Computed values

formula; symmetry; system; functional; remark; quadrupole coupling eQVzz/h of ²⁷Al [MHz]; net spin on the atom (in its Voronoi cell) [electrons]
α-alumina; #167; Sb on the Al site, charge -3, spin 1/2, about C1 symmetry, nucleus: Al with 6 O at 1.82 to 1.99 Å, 4.65 Å from the atom with the most spin; r2SCAN on HSE06 geometries; this charge is never the stable one; -3.99; 0.008